AlN (P63mc), interstitial C at the threading edge (a-type) dislocation, Burgers vector 1/3⟨11-20⟩, line along [0001], glide plane (1-100), core structure: 4 ring, one defect per 10.0 Å of line
functional: r2SCAN
nearest-neighbor distance of C at the dislocation core, charge state 0: 1.52 Å
q_Löwdin(C) at the dislocation core, defect charge q = 0: -0.22 e
distance r from the core center, most stable site, charge state 0: 1.2 Å
excess Voronoi volume, in the undecorated dislocation core, of the lowest-energy site for defect charge 0: 7.0 %